Computed values

Calculations on CeMgNi (P6̄2m, #189) with DFT (PBEsol) yield an E_f of -0.2 eV/atom.

With DFT (r2SCAN), we obtain for CuNb₈ (I4/mmm, #139) a mass per unit volume of 8.567 g/cm³, an avg. NN distance rNN of 2.796 Å, a lattice parameter along the a axis of 9.618 Å, a lattice parameter c of 3.381 Å and a Cu-site bond length averaged over the 8 nearest neighbours of 2.789 Å.

With DFT (r2SCAN), we obtain for CrIr3 (P63/mmc) a DOS near EF (about ±0.2 eV) of 0.663 states/eV per atom, a spin polarization P close to the Fermi level of 37.64 % and a largest local spin magnetic moment μ_spin of 1.983 μB.

Calculations on CaZrNi2Sb2 (R3m) with DFT-LDA yield an E_f of -0.7 eV/atom.

Calculations on MnS₂Se₄Ta₂ (P3m1, #156) with rev-vdW-DF2 yield an E_f of -0.7 eV/atom.

Calculations on GeO₆TaY (P312, #149) with DFT (r2SCAN) yield a total energy with respect to the P3̄1c-ordered phase of 2.263 meV/atom.

With DFT (PBEsol), we obtain for Rb₂SnTe₄Zn (I4̄2m, #121) (-1.5% uniaxial strain along [001]) an atomic volume of 34 Å³ per atom.

Calculations on Ca₂Cr₃Ni₃P₆Sr (F222, #22) (at 6 GPa) with DFT-LDA yield a DOS near EF (about ±0.4 eV) of 0.608 states/eV per atom.

Calculations on Ni₃RuY₄ (I4/mmm, #139) (I4/mmm order with 42% unlike pairs) with r2SCAN+rVV10 yield a DOS near EF (about ±0.4 eV) of 0.594 states/eV per atom and a total energy with respect to the P4/mmm-ordered phase of 10.78 meV/atom.

Calculations on O₂Sr (Pnma, #62) (+1.5% biaxial strain in the (010) plane, other dimensions held) with DD-r2SCANH yield a calculated direct gap Eg,dir of 6.692 eV.

With MACE-MPA-0 (machine-learned potential), we obtain for Ag3In2 (P-3m1) an E_f of 0.0 eV/atom.

With M06-SX, we obtain for Cd₅HgS₃Te₃ (Cm, #8) a calculated VBM–CBM gap of 1.2 eV.

With vdW-DF-cx, we obtain for CsRb4CuSb2 (R-3m) (+0.75% shear strain between [0001] and [1-100]) a calculated VBM–CBM gap of 0.9 eV.

Calculations on C₈CoFeLa₆ (P1̄, #2) with AM05 (remark: doubtful: it includes the strain energy of another functional's geometry) yield an E_f of -0.2 eV/atom.

Calculations on Al₄Co₂IrNi (Pmm2, #25) with DFT (r2SCAN) yield a total magnetic moment per atom of 0.2 μB/atom.

Calculations on Ag₄HfZn (F4̄3m, #216) with PET-OMat-S (machine-learned potential) yield an atomic volume of 19 Å³ per atom.